Simulation summary

At the r2SCAN+rVV10 level, cubic RhSSb in P213 shows a crystal density of 7.71 g/cm3, an energy above the lowest-energy combination of other phases of -135 meV per atom and a cohesive energy Ec of 4.59 eV/atom. In the lab, RhSSb (P213) shows a density of 7.79 g/cm³ (pyrite type, 298 K, ordered, X-ray density).

At the DFT (r2SCAN) level, monoclinic Ga3IrTm2 in Cm shows a crystal density of 10.80 g/cm3, an energy above the lowest-energy combination of other phases of 51 meV per atom and a density of states at the Fermi level of 0.51 per eV per atom.

At the r2SCAN+rVV10 level, TlGaTe2 in I4/mcm shows a crystal density of 7.18 g/cm3, an energy above the lowest-energy combination of other phases of -75 meV per atom and a cohesive energy Ec of 3.04 eV/atom.

At the DFT (r2SCAN) level, rhombohedral CaNi3 in R-3m shows a crystal density of 6.33 g/cm3, an energy above the lowest-energy combination of other phases of -4 meV per atom, a cohesive energy Ec of 4.13 eV/atom and a density of states at the Fermi level of 0.69 per eV per atom.

According to DFT (r2SCAN), cubic InPtTi6 in Fm-3m has a crystal density of 7.26 g/cm3, an energy above the lowest-energy combination of other phases of 114 meV per atom, a cohesive energy Ec of 4.85 eV/atom and a density of states at the Fermi level of 1.11 per eV per atom.

According to DFT (r2SCAN), NaMn2O4 in Pnma has a crystal density of 4.66 g/cm3, an energy above the lowest-energy combination of other phases of -22 meV per atom and a cohesive energy Ec of 4.78 eV/atom.

According to DFT (r2SCAN), C1b CoMnSb has a crystal density of 7.84 g/cm3, an energy above the lowest-energy combination of other phases of 48 meV per atom, a cohesive energy Ec of 3.64 eV/atom and a density of states at the Fermi level of 0.68 per eV per atom.

According to DFT (r2SCAN), MgTi2O4 in P41212 has a crystal density of 4.01 g/cm3, an energy above the lowest-energy combination of other phases of 17 meV per atom and a cohesive energy Ec of 6.31 eV/atom. Experiment gives MgTi2O4 (spinel, Fd-3m) a density of 4.05 g/cm³ (pycnometry).

At the r2SCAN+U level, monoclinic Mn4O9P2 in P21/c shows a crystal density of 3.97 g/cm3 and an energy above the lowest-energy combination of other phases of -1 meV per atom.

At the revTPSS level, orthorhombic NaPb2Pt in Cmcm shows a crystal density of 10.63 g/cm3 and a density of states at the Fermi level of 0.36 per eV per atom.

At the DFT (r2SCAN) level, orthorhombic B3Mo3Ni in Cmcm shows a crystal density of 8.78 g/cm3, an energy above the lowest-energy combination of other phases of -3 meV per atom, a cohesive energy Ec of 6.24 eV/atom and a density of states at the Fermi level of 0.35 per eV per atom.

According to r2SCAN+rVV10, monoclinic F6S in C2/m has a crystal density of 2.95 g/cm3, an energy above the lowest-energy combination of other phases of -654 meV per atom and a cohesive energy Ec of 3.11 eV/atom. As measured, F6S (phase not stated) has a density of 2.51 g/cm³ (solid).

At the r2SCAN+rVV10 level, tetragonal Ag2GeHgTe4 in I-4 shows a crystal density of 6.55 g/cm3, an energy above the lowest-energy combination of other phases of 7 meV per atom and a cohesive energy Ec of 2.73 eV/atom.

At the DFT (r2SCAN) level, tetragonal O5PV2 shows a crystal density of 3.94 g/cm3, an energy above the lowest-energy combination of other phases of -2 meV per atom, a cohesive energy Ec of 5.91 eV/atom and a density of states at the Fermi level of 0.13 per eV per atom.

At the DFT (r2SCAN) level, FeB4 in Pnnm shows a crystal density of 4.63 g/cm3, an energy above the lowest-energy combination of other phases of 14 meV per atom, a cohesive energy Ec of 5.98 eV/atom and a density of states at the Fermi level of 0.29 per eV per atom.

According to r2SCAN+rVV10, trigonal BiSiTe3 in P-31m has a crystal density of 6.12 g/cm3, an energy above the lowest-energy combination of other phases of -38 meV per atom and a cohesive energy Ec of 3.19 eV/atom.

At the DFT (r2SCAN) level, rhombohedral HgInPSe in R3m shows a crystal density of 6.45 g/cm3, an energy above the lowest-energy combination of other phases of 23 meV per atom and a cohesive energy Ec of 2.53 eV/atom.

At the rev-vdW-DF2 level, monoclinic As2STe2 in C2/m shows a crystal density of 5.43 g/cm3 and an energy above the lowest-energy combination of other phases of -2 meV per atom.

At the r2SCAN+U level, Mg2MnTa2O8 in C2/c shows a crystal density of 6.64 g/cm3 and an energy above the lowest-energy combination of other phases of 9 meV per atom.

According to r2SCAN+U, rhombohedral Mn2NiO6Tl2 in R-3 has a crystal density of 6.27 g/cm3 and an energy above the lowest-energy combination of other phases of -14 meV per atom.

According to DFT (r2SCAN), Fe3Al3Sn2 in P-1 has a crystal density of 6.48 g/cm3, an energy above the lowest-energy combination of other phases of 244 meV per atom, a cohesive energy Ec of 3.85 eV/atom and a density of states at the Fermi level of 0.34 per eV per atom.

At the DFT (r2SCAN) level, orthorhombic Ge3LaNi in Cmmm shows a crystal density of 7.12 g/cm3, an energy above the lowest-energy combination of other phases of 19 meV per atom, a cohesive energy Ec of 4.67 eV/atom and a density of states at the Fermi level of 0.29 per eV per atom.

According to r2SCAN+rVV10, trigonal As2Se6SnTl2 in P-3 has a crystal density of 6.14 g/cm3, an energy above the lowest-energy combination of other phases of -13 meV per atom and a cohesive energy Ec of 3.10 eV/atom.

According to DFT (r2SCAN), hexagonal GeNi2 in P63/mmc has a crystal density of 9.14 g/cm3, an energy above the lowest-energy combination of other phases of 33 meV per atom, a cohesive energy Ec of 4.62 eV/atom and a density of states at the Fermi level of 0.60 per eV per atom.